Simulation summary

With r²SCAN, we obtain for ScCu2Ga (space group P6_3/mmc, No. 194) a field gradient Vzz (Sc) of -1.20 ×10²¹ V/m², a field gradient's asymmetry (Sc) of 0.00, a quadrupole coupling size (Sc) of 6.40 MHz, a highest NQR line (Sc) of 1.37 MHz, a field gradient Vzz (Cu) of -0.85 ×10²¹ V/m² and a field gradient's asymmetry (Cu) of 0.00.

With r2SCAN+U shifted to the HSE06 gap, we obtain for NaFeMo2O8 (space group C2/c, No. 15) a refractive index at long wavelengths of 1.98, an electronic permittivity of 3.94, a refractive index at 589 nm of 2.05, a birefringence at long wavelengths of 0.010, a birefringence at 589 nm of 0.008 and a Abbe number of 20.